Calculated properties

HfTi2Pd4Sb4 [I-42m] by r2SCAN → C11 157 GPa, C12 97.7 GPa, C13 95.6 GPa, C33 152 GPa, C44 50.3 GPa, C66 57.0 GPa